{"compound": "orthorhombic Hf0.5Zr0.5O2(100) on amorphous SiO2", "system": "Zr atom (bonded to 6 O at 2.04 to 2.26 Å; 2.3 Å from the defect's centre; 4.0 Å into the orthorhombic Hf0.5Zr0.5O2 from the interface) at an O vacancy (charge +2; 4.5 Å into the orthorhombic Hf0.5Zr0.5O2 from the interface) in a stack", "method": "HSE06 ΔSCF", "remark": "atoms' shifts narrowly missed their lab check; one small model of the interface; the alloy is an ordered stand-in", "Zr 3d core-level shift from the average line within undefected orthorhombic-phase Hf0.5Zr0.5O2 [eV]": 0.44}
{"compound": "nitrogen substituting for oxygen near the interface of amorphous Al2O3 on amorphous InGaZnO4", "system": "2-coordinated site (all Al) in amorphous Al2O3, 2.6 Å away from interface 2", "method": "HSE06", "remark": "one site in one model; its depth differs with its charge", "net spin moment, q = +5 [Bohr magnetons]": 0.00, "minimum bond length at the N atom (N–O bond), charge state +5 [Å]": 1.224, "IAO charge on the nitrogen atom (q = +5) [e]": 0.38}
{"compound": "Nb4N3", "space_group": "I4/mmm", "system": "O bound to the Nb vacancy, energetically most favorable Nb site", "method": "RPBE on rescaled r2SCAN geometries", "remark": "not checked against measurements; the lowest interstitial has a host atom off its site, which may take a high barrier to reach; in the undisturbed crystal it would dissolve less, bind to vacancies more strongly and perhaps move faster", "log₁₀ cv for 50% O trapping at 100 °C (cv in vacancies per host atom)": -18.0, "log₁₀ cv for 50% O trapping at 400 °C (cv in vacancies per host atom)": -9.9, "log₁₀ cv for 50% O trapping at 800 °C (cv in vacancies per host atom)": -6.2}
{"compound": "monolayer NbOI2 in the NbOI2-type structure", "system": "at -2% strain along the halogen-bridged axis with the other axis held, in a form with no polar shift, on the polar form's lattice", "method": "PBEsol", "remark": "not checked against measurements", "total energy with respect to the polar structure [meV per 8-atom cell]": 0.62}
{"compound": "amorphous In-Ga oxide (In:Ga = 1:1)", "system": "Ga atom (with a share of the trapped electrons; neighbours O at 1.90, 1.92 and 1.92 Å; nearest metal Ga at 3.08 Å; 1.56 Å from the defect) at an O vacancy with one H 2.6 Å away (charge -1; as H on metal; the missing O was bonded to 2 In and 1 Ga; the metals nearest to the vacant site are Ga at 1.6 Å, In at 1.9 Å, In at 2.0 Å, Ga at 3.6 Å and In at 3.7 Å)", "method": "HSE06 on r2SCAN geometries", "remark": "such values missed their lab check; a learned potential made the glass; metals trap two of the electrons, and in HSE06 such forms are almost never as stable as charge +1", "C_Q(⁷¹Ga) [MHz]": -13.4, "ηQ": 0.75}
{"compound": "non-crystalline In–Ga–Zn oxide with [In]:[Ga]:[Zn] = 4:1:1", "system": "O atom (bonded to 4 In; 3.71 Å from the defect) at interstitial H (charge -1; as H on metal; nearest metals In at 1.8 Å, In at 3.1 Å, In at 3.4 Å, In at 3.5 Å and In at 3.5 Å)", "method": "HSE06 on r2SCAN geometries", "remark": "such values missed their lab check; a learned potential made the glass; usually not the lowest form at this charge", "¹⁷O quadrupole coupling constant (C_Q) [MHz]": -3.61}
{"compound": "non-crystalline In–Ga–Zn oxide with [In]:[Ga]:[Zn] = 5:1:3", "system": "Zn atom (bonded to 4 O; 3.83 Å from the defect) at an O vacancy with one H 3.8 Å away (charge -1; as H on metal; the missing O was bonded to 1 Ga and 2 Zn; the metals nearest to the vacant site are In at 1.6 Å, In at 1.8 Å, Zn at 1.9 Å, Zn at 3.5 Å and In at 3.6 Å)", "method": "r2SCAN", "remark": "not checked against measurements; a learned potential made the glass; it may ionize in a larger cell; metals trap two of the electrons, and in HSE06 such forms are almost never as stable as charge +1; without the cell's charged background, about 0.2 eV higher per unit of positive charge; with the core hole its sign may differ", "ΔEB(Zn 1s, initial state) with respect to the pristine-film Zn average [eV]": 0.03, "initial-state zinc 1s core-electron binding energy minus that of the same atom without the defect [eV]": -0.15}
{"compound": "gaseous Mn(CO)", "system": "name: carbonylmanganese", "method": "binary-encounter-Bethe (BEB) theory on G0W0 levels//ωB97X-D3(BJ)", "remark": "not checked against measurements", "total cross section for ionization by electron impact at 8 eV [Å²]": 0.281, "total cross section for ionization by electron impact at 10 eV [Å²]": 1.17, "total cross section for ionization by electron impact at 12 eV [Å²]": 1.94, "total cross section for ionization by electron impact at 15 eV [Å²]": 2.86, "total cross section for ionization by electron impact at 20 eV [Å²]": 4.28, "total cross section for ionization by electron impact at 30 eV [Å²]": 6.08}
{"compound": "vacuum-separated Hf0.5Zr0.5O2 (100) slab containing 6 cation planes and constructed from the non-centrosymmetric orthorhombic structure (space group Pca2_1)", "system": "polar c axis, alternate Hf and Zr layers, 1 × 2 in-plane cell, bare surfaces, 2 Dy-for-Hf substitution and 1 O vacancy per 51 Å² cell, dopants in the next-to-outermost cation plane at the face that had the lower vacuum level before doping", "method": "r2SCAN+rVV10", "remark": "not checked against measurements; the doped film is only metastable", "solution energy per Dy from bixbyite-type (C-type) Dy2O3, precipitating monoclinic HfO2 [eV per Dy]": 0.528, "Δ(ΔE_vac) on doping (higher minus lower vacuum-level face of the undoped film) [eV]": 0.37}
{"compound": "AuAl2", "space_group": "Fm-3m", "system": "substitutional Nb on the Au site (Nb_Au)", "method": "r2SCAN", "Bader charge on Nb [e]": -1.00, "atomic magnetic moment of niobium [Bohr magnetons]": 0, "relaxation volume ΔV_rel [Å3]": 5.9, "shortest Nb-Al interatomic distance [Å]": 2.64}
{"compound": "pristine silver (111) substrate", "system": "Cl atom (in Cl4Mo; bonded to Mo, and to Ag of the surface; one of 3 alike) of the adsorbed product of the step MoCl5 → MoCl4* + Cl*, areal coverage of 0.87 per square nanometer", "method": "PBEsol ΔSCF on r2SCAN+rVV10 geometries", "remark": "not checked against measurements; may be in another magnetic state; the product may have lower forms", "Cl 2p3/2 binding energy shift relative to Cl bonded to H in gas-phase HCl (work function of the adsorbate-free surface added) [eV]": -5.48}
{"compound": "vapor-phase HCOOH addition to MoOCl4 producing Mo(HCOO)(OH)Cl4", "method": "r2SCAN-D4//ωB97X-D3(BJ)", "remark": "not checked against measurements", "ΔH‡(298 K) relative to separated reactants on the singlet surface [kJ mol⁻¹]": 70.6}
{"compound": "amorphous In-Zn-O with In:Zn = 2:1", "system": "Zn atom (bonded to 4 O at 1.89 to 2.47 Å), pristine, quenched model 3", "method": "r2SCAN with semicore states", "remark": "such values missed their lab check; a learned potential made the glass", "C_Q (e²qQ/h) of ⁶⁷Zn [MHz]": 48.8}
{"compound": "amorphous In-Zn-O with In:Zn = 1:5", "system": "O atom (bonded to 2 In and 2 Zn; to 2 In and 1 Zn without the defect; 2.39 Å from the defect) at interstitial H (charge -1; as H on metal; nearest metals Zn at 1.7 Å, In at 1.9 Å, In at 2.8 Å, Zn at 2.8 Å and Zn at 2.9 Å)", "method": "LAK on r2SCAN geometries", "remark": "such values missed their lab check; a learned potential made the glass; usually not the lowest form at this charge", "¹⁷O quadrupole coupling constant (C_Q) [MHz]": -4.42}
{"compound": "interstitial metal atom, Ti, in a-SiN:H with hydrogen concentration of 20 at.%", "system": "lowest-energy site per supercell, averaged over supercells", "method": "PBEsol on r2SCAN geometries", "remark": "not checked against measurements; the glass is a bond-switching model", "E(+3/+2) - E_VBM [eV]": 0.26, "E(+2/+1) - E_VBM [eV]": 0.87}
{"compound": "a regular As-As bond with added O near the interface of Al2O3 on As-terminated GaAs(001)", "system": "1.0 Å into the GaAs from interface 1, the upper As-terminated (001) face of GaAs against Al2O3", "method": "HSE06", "remark": "one site in one model; the passivant doesn't stay bonded at the defect; includes a wider rearrangement of the stack; not checked against measurements", "BE w.r.t. free O atom (positive = bound, EF at GaAs CB edge) [eV]": 6.03}
{"compound": "amorphous-phase Y2Si2O7", "system": "reaction Si-O + NH3 → Si-NH2 + H-O of one molecule with one Si-O bond, attack on Si with 4 O ligands, at one bond of length 1.61 Å selected for a low TS, leaving O attached to 1 Si and 2 Y at 120° and 130° relative to the bond", "method": "transition-state theory on r2SCAN+rVV10", "remark": "not checked against measurements; a learned potential made the glass; other bonds change too; the search is unsure in glasses with a metal; rough, as the saddle's unstable mode wasn't resolved; the attacked bond doesn't fully break; a higher saddle may lie on the way; no tunnelling or back reaction", "decadic logarithm of the rate in s⁻¹, normalised per bond, with the dissolved molecules in equilibrium with 1 bar of gas at 400 °C": -1.1, "decadic logarithm of the rate in s⁻¹, normalised per bond, with the dissolved molecules in equilibrium with 1 bar of gas at 900 °C": 1.4}
{"compound": "pristine cobalt (0001) substrate", "system": "surface Co atom (bonded to 9 Co, and to Cl of the adsorbate; 0.2 Å above the adsorbate-free surface's top heavy atom; one of 3 alike) beside intact adsorbed AlCl3, areal coverage of 1.19 per square nanometer", "method": "r2SCAN ΔSCF on r2SCAN+rVV10 geometries", "remark": "its lab check passed, but had no case like this; at best metastable, as a reacted form is lower; about the mean of a spin-split line", "ΔEB(Co 2p3/2) relative to the substrate line [eV]": -0.17, "initial-state component of the Co 2p3/2 binding energy shift with respect to the substrate line [eV]": -0.17, "Co 2p3/2 XPS shift due to final-state effects, measured from the substrate's own peak [eV]": 0.00}
{"compound": "amorphous In-Ga oxide (In:Ga = 3:1)", "system": "O atom (neighbours In at 2.11 Å (which has 5 O), In at 2.14 Å (5 O), In at 2.25 Å (5 O), In at 2.55 Å (5 O); 2.35 Å from the defect) at an O vacancy (charge +2; the missing O was bonded to 3 In; nearest metals In at 2.2 Å, In at 2.3 Å, In at 2.4 Å, Ga at 3.6 Å and Ga at 3.8 Å), 1 eV broadening, energy scale calibrated to ZnO's measured peak", "method": "r2SCAN with half a core hole", "remark": "such values missed their lab check; a learned potential made the glass; includes a lasting rearrangement of the glass", "X-ray absorption onset E_onset at the O K edge (0.25 Mb criterion) [eV]": 531.32, "O K-edge XAS centroid (528–548 eV) [eV]": 537.88, "O K-edge XANES peak energy (peak 1 of 2) [eV]": 533.4, "O K-edge photoabsorption peak location (no. 2 of 2) [eV]": 538.5}
{"compound": "monoclinic HfO2", "space_group": "P21/c", "system": "In-Cu pair (In_Hf–Cu_i), energetically preferred configuration in each charge state", "method": "r2SCAN", "remark": "the supercell may bias an open shell's anisotropy; not checked against measurements", "algebraically smallest eigenvalue of Pij, the elastic dipole tensor, in the +1 charge state with EF at the valence-band edge (positive if the crystal expands) [eV]": 6.0, "intermediate principal value of the elastic dipole tensor (positive = expansive) for charge state +1, Fermi level at the VBM [eV]": 11.5, "P_max(q = +1, EF = E_VBM), largest eigenvalue of the elastic dipole tensor (positive = expansion) [eV]": 15.4}
{"compound": "non-crystalline In–Ga–Zn oxide with [In]:[Ga]:[Zn] = 4:2:3", "system": "In atom (neighbours O at 2.11, 2.13, 2.14, 2.15 and 2.18 Å; nearest metal Zn at 3.11 Å; 7.48 Å from the defect) at an O vacancy holding one H (charge 0; as H on metal; the missing O was bonded to 2 In and 1 Zn; nearest metals Zn at 1.8 Å, In at 1.8 Å, In at 3.3 Å, Ga at 3.5 Å and In at 3.5 Å)", "method": "HSE06 on r2SCAN geometries", "remark": "a learned potential made the glass; it may ionize in a larger cell; this form is never the stable one in HSE06", "s-orbital spin population in the atom's PAW sphere [electrons]": 0.003, "np↑ − np↓ within the atomic PAW sphere [electrons]": 0.002, "d-projected spin population within the atomic PAW sphere [electrons]": 0.000}
{"compound": "phosphorus-doped ZnTe (F-43m) with a dopant concentration of 5.6×10²⁰ atoms/cm³ (3.12% of the tellurium replaced)", "system": "neutral dopants in a periodic supercell, lattice constants fixed at the undoped r2SCAN+rVV10 values, without SOC", "method": "r2SCAN", "remark": "not checked against measurements", "Fermi velocity relative to that of the undoped band, corrected for supercell zone folding": 0.98, "band-unfolding weight on the Fermi surface [%]": 97, "relative P weight in the band's Fermi-surface states [%]": 3.1, "projected weight of the undoped band on the atom to be replaced, at the Fermi surface [%]": 2.6}
{"compound": "amorphous In-Ga-O with In:Ga = 2:1", "system": "Ga atom (bonded to 4 O; 3.73 Å from the defect) at an O vacancy (charge 0; the missing O was bonded to 4 In; nearest metals In at 1.8 Å, In at 2.1 Å, In at 2.3 Å, In at 2.7 Å and Ga at 3.7 Å)", "method": "LAK on r2SCAN geometries", "remark": "such values missed their lab check; a learned potential made the glass; the sign means little, as η is near 1", "C_Q(⁷¹Ga) [MHz]": 9.8}
{"compound": "AlCl3* decomposition to AlCl2* + Cl* over Al/Rh-terminated RhAl(110) with 15.8 atoms/nm² of predeposited rhodium", "system": "slab area 1.01 × 10⁻¹⁴ cm² per cell", "method": "RPBE//rev-vdW-DF2", "remark": "an adsorbed state may be short-lived", "transition-state energy relative to the adsorbed reactant [eV]": 0.09}